Cr5B4 (space group Pmmn) / r²SCAN / density: 6.43 g/cm3 / decomposition energy ΔEd (compound minus competing phases): 17 meV atom⁻¹ / crystal binding energy relative to isolated atoms: 5.05 eV per atom / electronic DOS g(EF): 0.51 per eV per atom
Fe2Ga4Zn (space group I4/mmm, no. 139) / r²SCAN / density: 7.33 g/cm3 / decomposition energy ΔEd (compound minus competing phases): 138 meV atom⁻¹ / crystal binding energy relative to isolated atoms: 3.11 eV per atom / electronic DOS g(EF): 0.38 per eV per atom